## 3C-SiC (F-43m), S migration by the vacancy mechanism, path: the lowest for long-range travel, on Si's site, paired with a vacancy of Si, charge 0
r2SCAN results
remark: a rival form or path lies close; not checked against measurements
migration barrier at a hydrostatic volume change of -1.5%: 4.636 eV
migration barrier at a hydrostatic volume change of +1.5%: 4.583 eV
migration barrier at -2% biaxial strain in the (001) plane in the most favourable orientation: 4.230 eV
migration barrier at +2% biaxial strain in the (001) plane in the most favourable orientation: 4.378 eV
migration barrier at -1% strain under uniaxial stress along [110] in the most favourable orientation: 4.483 eV
migration barrier at +1% strain under uniaxial stress along [110] in the most favourable orientation: 4.555 eV

## alpha-arsenic(III) telluride (C2/m), K dopant on an As site (K_As), on the 4i site with 3 Te neighbours at a mean 2.67 Å
r²SCAN+rVV10 results
distance from the K atom to its nearest neighbour, Te (charge 0): 3.26 Å
displacement of the K atom from the lattice site (charge 0): 0.62 Å
distance from the K atom to its nearest neighbour, As (charge -2): 3.16 Å
displacement of the K atom from the lattice site (charge -2): 0.93 Å

## orthorhombic Hf₀.₅Zr₀.₅O₂(100) slab supported on non-crystalline SiO₂, Si atom (bonded to 3 O at 1.63 Å and 1 Si at 2.39 Å; 1.4 Å from the defect's centre; 3.3 Å into the amorphous SiO2 from the interface) at an O vacancy (charge 0; 3.0 Å into the amorphous SiO2 from the interface) in a stack
PBEsol ΔSCF on HSE06 geometries results
remark: atoms' shifts narrowly missed their lab check; one small model of the interface; the alloy is an ordered stand-in; the frozen core made Si's shifts 12% too large in test molecules
core-level Si 2p binding-energy shift (relative to the mean line inside the amorphous SiO2 without the defect): -0.80 eV
initial-state part of the Si 2p shift (relative to the mean line inside the amorphous SiO2 without the defect): -0.23 eV
final-state (screening) part of the Si 2p shift (relative to the mean line inside the amorphous SiO2 without the defect): -0.57 eV

## HZO (Pc), La-Y pair (La_Zr–Y_Zr), polar orthorhombic phase, Hf and Zr in alternate (001) planes, charge -1, spin 1/2, about C1 symmetry, nucleus: O with 1 O at 2.12 Å, 2 Hf at 2.18 to 2.26 Å, 1 Zr at 2.21 Å and 1 Y at 2.38 Å, 2.12 Å from the atom with the most spin
r²SCAN on HSE06 geometries results
remark: this charge is never the stable one; in a test radical the isotropic part was over 25% off the all-electron value
isotropic ¹⁷O hyperfine coupling a: -85.1 MHz
axial ¹⁷O hyperfine coupling b (A∥ = a + 2b): -59.5 MHz

## aqueous conversion of [Cu(C4H4O5)(H2O)3]⁻ (roughly seesaw, singlet, ligand bound by 1 carboxyl O, protonated at alcohol O) to [Cu(C4H4O5)(H2O)2]⁻ (T-shaped, singlet, ligand bound by 1 carboxyl O, protonated at alcohol O), balanced by liquid water; ligand, in any protonation state: L-malate
PBE0-D3(BJ)/SMD//B3LYP-D4 with no outer waters results
remark: not checked against measurements
standard Gibbs energy change at 25 °C: 6.0 kJ/mol

## one Ar atom on free-standing graphene with a ten-atom hole (two fused rings) whose 8 rim atoms each carry one H, at the transition state for passing through
r²SCAN+rVV10 results
widening of the opening (mean in-plane move of the nearest C atoms away from the guest): 0.07 Å

## titanium disilicide (Cmcm), interstitial Ar (Arᵢ), most stable site, Ar next to 2 Ti and 7 Si, host Si displaced off the lattice sites
r2SCAN results
remark: rough, from a coarse k-mesh
relaxation volume: 32.4 Å³

## Al₂O₃(0001) (α phase, bare surface), reaction AlCl3(CO)* + CO(g) → AlCl3(CO)2* at a top Al atom (originally bonded to 3 O), 1.37 nm² cell
HSE06-D3(BJ)//r²SCAN+rVV10 results
remark: not checked against measurements; a state may be metastable; the last uptake includes an O atom's return to its site
reaction energy of the ligand's uptake: -0.23 eV

## antipolar orthorhombic (Pbca) HfO2 with Y on 12.5% of the cation sites and compensating vacancies on 3.12% of the O sites, clamped to the polar phase's (111) plane at 0% biaxial strain, in its own lowest orientation, one quasi-random Hf28Y4O62 cell
r²SCAN+rVV10 results
effective coordination number of Y: 6.7
mean bond length of Y: 2.279 Å
effective coordination number of Hf: 6.6
mean bond length of Hf: 2.124 Å
effective coordination number of O: 3.4
mean bond length of O: 2.136 Å

## wurtzite GaN (P63mc), Cd on Ga's site next to Fe on Ga's site, charge -1, spin 5/2, about Cs symmetry, nucleus: Ga with 4 N at 1.90 to 1.95 Å, 3.24 Å from the atom with the most spin, mean of 2 alike
HSE06 results
remark: the isotropic part lacks core polarization
isotropic ⁶⁹Ga hyperfine coupling a: 5.80 MHz
axial ⁶⁹Ga hyperfine coupling b (A∥ = a + 2b): 0.85 MHz

## ferroelectric lithium tantalate, Ce dopant on a Ta site (Ce_Ta)
r2SCAN results
distance from the Ce atom to its nearest neighbour, O (charge -2): 2.20 Å
displacement of the Ce atom from the lattice site (charge -2): 0.11 Å

## rutile germanium oxide, vacancy-assisted diffusion of substitutional S on O sites, path: the lowest for long-range travel, charge 0
r2SCAN results
remark: a rival form or path lies close; not checked against measurements
migration barrier at a hydrostatic volume change of -1.5%: 3.936 eV
migration barrier at a hydrostatic volume change of +1.5%: 3.271 eV
migration barrier at -2% biaxial strain in the (001) plane: 4.128 eV
migration barrier at +2% biaxial strain in the (001) plane: 3.078 eV
migration barrier at -1% strain under uniaxial stress along [100] in the most favourable orientation: 3.674 eV
migration barrier at +1% strain under uniaxial stress along [100] in the most favourable orientation: 3.526 eV